DFT results

formula; case; functional; Bi–OH distance [Å]; shortest bismuth–water bond length [Å]; longest Bi–water bond distance [Å]
aqueous-phase [Bi(OH)(H₂O)₅]2+; pentagonal pyramidal, singlet; B3LYP-D4/C-PCM with no outer waters; 2.106; 2.491; 2.534